Calculated properties

We ran r²SCAN+U on F6SrV2 [P-31m, #162] and found that its V/N is 14.8 A^3/atom.
When F12Ga3K2Li [R-3m, #166] is calculated with r²SCAN, the V/N is 14.2 A^3/atom.
We ran r²SCAN on Ca3CrN4 [Pbca, #61] and found that its V/N is 14.6 A^3/atom.
We ran r²SCAN+rVV10 on Ga2MgTe4 [I422, #97] and found that its V/N is 29.4 A^3/atom.